Compound  Case  Functional  Remark  E_seg vs. substitutional solute in bulk Ru (E_seg < 0: segregation favored) [eV]
Sb at the (10-12)[1-210] symmetric tilt grain boundary of hcp Ru  solute on the Ru site 3.4 Å away from the interface plane, boundary area of 0.69 nm² per solute atom  r2SCAN  this method missed its lab check  -0.09